Compound; System; Functional; Remark; r(Mg_attacked–O_leaving) [Å]; Mg(attacked)–H(attacking, from the molecule) distance [Å]; d(H_attacking–H_transferred) [Å]; Separation between the departing oxygen and the hydrogen being transferred [Å]
MgSiO₃ glass; reaction Mg-O + H2 → Mg-H + H-O of one molecule with one Mg-O bond, at one 2.01 Å bond picked for a low transition state, with the attacked Mg bonded to 4 O, and the leaving O to 1 Si and 3 Mg at angles of 88°, 91° and 122° to the bond, with the molecule beside it, before it reacts; r2SCAN+rVV10; a learned potential made the glass; 2.01; 2.10; 0.75; 3.40